First-principles data

MACE-MPA-0 (machine-learned potential) run on Li₂TaNbO₆ in C2/c finished: formation energy = -2.71 eV per atom
DFT (PBE) run on SnGeSe₂ in P4/mmm finished: formation energy = -0.30 eV per atom
PBE+D3(BJ)+SOC run on PbCdTe₂ in P3m1 (remark: doubtful: it includes the strain energy of another functional's geometry) finished: formation energy = -0.18 eV per atom
PBE+U run on K₂Tb₂Mn₂O₇ in P3̄m1 finished: formation energy = -2.23 eV per atom
r2SCAN meta-GGA run on HfZr3O8 in C2/m finished: formation energy = -3.78 eV per atom
SevenNet-l3i5 (machine-learned potential) run on Sr4SbNbO8 in C2/m finished: formation energy = -2.46 eV per atom
DFT (PBE) run on ReSSe in R3m (remark: doubtful: it includes the strain energy of another functional's geometry) finished: formation energy = -0.17 eV per atom
PBE+U run on LiTi₂Cr₆O₁₃ in R3̄ finished: formation energy = -2.54 eV per atom
MACE-MPA-0+D3(BJ) (machine-learned potential) run on HfSi3O8 in R3m finished: formation energy = -3.00 eV per atom
DFT (PBEsol) run on ZrSi₃O₈ in P3m1 finished: formation energy = -2.91 eV per atom
MACE-MPA-0 (machine-learned potential) run on FePdAs in P6̄2m (remark: not the ground state) finished: formation energy = -0.05 eV per atom
DFT (PBEsol) run on Ti₂InC MAX phase finished: formation energy = -0.76 eV per atom